| Compound | Space group | System | Functional | Remark | Result |
|---|---|---|---|---|---|
| Sc3ZnO | Pm-3m | neutral Ar_i, 40-atom cell, from the pure elements | DFT (LDA) | doubtful: it includes the strain energy of another functional's geometry | formation energy E_f 4.90 eV |
| Au4Zn | R-3m | - | HSE12s | - | density of electronic states g(E) within roughly 0.2 eV on either side of the Fermi level 0.207 states/eV per atom |